[PET-OMat-S (machine-learned potential)] SnGe2SeTe2 [No. 8], (010) face, 6.3 Å thick: specific surface energy = 0.32 J/m²
[PBEsol] ZrPtSi2 [No. 26], (010) face, 20.8 Å thick: ⟨d_NN⟩ = 2.539 angstrom, film thickness measured between the outermost atomic centers = 19.74 angstrom, minimum atomic pair distance r_min = 2.447 angstrom
[PBE] CsLiTeO4 [I-4], (100) surface, 6.0 Å film: ionization potential = 6.28 eV
[HSE06] CdZnTe2 [P-4m2]: calculated widest gap in the density of states around E_F = 1.854 eV, calculated energy gap between occupied and unoccupied states = 1.854 eV
[HSE06@PBE] laurionite-type HPbOBr: calculated minimum vertical band gap = 4.095 eV
[r²SCAN] BeZrB [No. 187], titanium incorporated on the zirconium sublattice, 1 in every 8 substituted: near-Fermi-level density of states (DOS, window half-width ≈ 0.4 eV) = 0.389 states/eV per atom
[PBEsol] Zr2CN [No. 166], selenium incorporated on the nitrogen sublattice, 1 in every 7 substituted: energy of substitution = 3.39 eV
[r²SCAN] calcium fluoride hydride (CaHF) [No. 216], (110) face, 11.5 Å thick: ionization potential = 5.09 eV
[PBEsol] CsTlP2S6 [No. 44]: G_VRH = 4.81 GPa, E_VRH = 12.49 GPa, polycrystalline P-wave velocity = 2.134 km s⁻¹, aggregate shear-wave velocity V_S = 1.145 km s⁻¹, Θ_D (elastic) = 127.3 K
[PET-MAD-S 1.6+D3(BJ) (machine-learned potential)] Sr2CaF6 [No. 164]: elastic tensor component C44 = 38.16 GPa
[optB88-vdW] A-type yttrium sesquioxide [No. 164], (0001) face, 5.8 Å thick: electron affinity (EA) = 2.49 eV; vs experiment: Y2O3 (Ia-3): electron affinity = 1.84 eV
[PBEsol+D3] In3GaN4 [R3m], (11-20) surface, 8.6 Å film: electron affinity (EA) = 4.57 eV